First-principles data

gas-phase dissociative ionization e⁻ + SnCl2(OtBu) → SnCl(OtBu) + Cl⁺ + 2 e⁻ by ωB97M-V//ωB97X-D3(BJ) (remark: not checked against measurements) → thermochemical threshold energy at 0 K 14.84 eV
gas-phase dissociative ionization e⁻ + CoCl2(SMe2) → CoCl2 + Me2S⁺ + 2 e⁻ by r²SCAN-D4//ωB97X-D3(BJ) (remark: not checked against measurements) → thermochemical threshold energy at 0 K 9.46 eV
dissociation of an isolated IrHCl2 molecule into IrHCl and Cl⁻ upon capture of a free electron by PBE0-D3(BJ)//ωB97X-D3(BJ) (remark: not checked against measurements) → thermochemical threshold energy at 0 K 0.34 eV
gas-phase dissociative electron attachment e⁻ + MoMeCl2 → MoCl2⁻ + CH3 by B2GP-PLYP-D3(BJ)//ωB97X-D3(BJ) (remark: not checked against measurements) → thermochemical threshold energy at 0 K 0.12 eV
gas-phase dissociative ionization e⁻ + Te(SiMe3)F → TeF⁺ + SiMe3 + 2 e⁻ by r²SCAN-D4//ωB97X-D3(BJ) (remark: not checked against measurements) → thermochemical threshold energy at 0 K 11.82 eV
gas-phase ion-pair formation e⁻ + SiEt2 → SiEt⁺ + C2H5⁻ + e⁻ by PBE0-D3(BJ)//ωB97X-D3(BJ) (remark: not checked against measurements) → thermochemical threshold energy at 0 K 10.05 eV
the gas-phase dissociative ionization e⁻ + WSF4 → WSF3⁺ + F + 2 e⁻ by B2GP-PLYP-D3(BJ)//ωB97X-D3(BJ) (remark: not checked against measurements) → thermochemical threshold energy at 0 K 13.31 eV
gas-phase ion-pair formation e⁻ + BH(OMe) → B(OMe)⁺ + H⁻ + e⁻ by CCSD(T)//ωB97X-D3(BJ) (remark: not checked against measurements) → thermochemical threshold energy at 0 K 10.60 eV